First-principles data

MACE-MPA-0 (machine-learned potential) gives TaWGe2Si2 (C2/m) a bulk elastic modulus of 190 GPa. PBE predicts that the monoclinic CuF2 (010) surface (P21/c) (film thickness 7.0 Å) (remark: doubtful) has a γ_surf of 0.56 J m-2. r2SCAN+SOC gives a (11-20) film of Ta2BP (about 8 Å thick (on the ordered crystal's own axes), with Al for the outermost B) a WF of 4.74 eV. PBEsol predicts that Pb2SbAs3O12 (P312) has a harmonic average of the effective mass of holes over crystal directions of 0.626 m_e. PET-MAD-S 1.6+D3(BJ) (machine-learned potential) gives the NbLaBa2O6 (010) surface (C2/m) (film thickness 9.2 Å) a γ_surf of 1.43 J m-2. PBE predicts that pyrite-type PdSe2 has a ΔEf of -0.25 eV atom⁻¹. PBE+D3 predicts that the B1 CsF (110) surface (film thickness 12.8 Å) has an ionization energy of 4.51 eV. PBE predicts that the Al3InN4 (11-20) surface (P3m1) (film thickness 6.4 Å) has an electron affinity χ of 3.93 eV. PBEsol predicts that Ga incorporated on the Si sublattice (site 2 of 3) in GeSi3O8 (Pmmm) (on 1 of 12 sublattice sites) has a lattice parameter a of 2.752 Å, a unit-cell edge length b of 6.055 Å, a c of 6.043 Å, an average distance from the dopant site to its 6 nearest neighbors of 1.929 Å and an atomic volume change ΔΩ/Ω0 of 1.702 %. PBEsol predicts that Sb incorporated on the Sn sublattice in Sn2Ir (Fm-3m) (25% Sb doping) has a lattice parameter a of 6.348 Å, an average distance from the dopant site to its 4 nearest neighbors of 2.738 Å and an atomic volume change ΔΩ/Ω0 of 0.493 %. r2SCAN predicts that WMo2Si6 (C222) has a lattice parameter a of 4.585 Å, a unit-cell edge length b of 7.936 Å, a c of 6.586 Å, a calculated density of 7.543 g/cm3, an average nearest-neighbour interatomic distance of 2.555 Å and a minimum interatomic distance of 2.546 Å. PET-OMat-S (machine-learned potential) gives LiCs2SbI4Br2 (Pm) an average volume per atom of 45.4 Å³ per atom.